crystal & space group & method & volume at 300 K with vibrations by a learned potential [Å³ per atom] \\
\hline
B6 Co7 Gd3 Ni2 & Cmmm & a learned potential, at 300 K with vibrations, on a structure that the potential relaxed and DFT didn't & 11.07 \\